| Compound | System | Functional | Remark | Net s spin on the atom (in its PAW sphere) [electrons] | Net p spin on the atom (in its PAW sphere) [electrons] | Net d spin on the atom (in its PAW sphere) [electrons] |
|---|---|---|---|---|---|---|
| a-InGaZnO₄ at a low density of 4.75 g/cm³ | In atom (neighbours O at 2.07, 2.09, 2.15, 2.16 and 2.25 Å; nearest metal Ga at 2.98 Å; 2.73 Å from the defect) at an O vacancy holding two H (charge +1; as two H on metals; the missing O was bonded to 1 In and 3 Zn; nearest metals Zn at 1.8 Å, In at 2.0 Å, Zn at 2.1 Å, Zn at 3.0 Å and Zn at 3.1 Å) | r2SCAN | a learned potential made the glass; the structure isn't a minimum in HSE06; this form is never the stable one in HSE06 | -0.002 | -0.001 | 0.001 |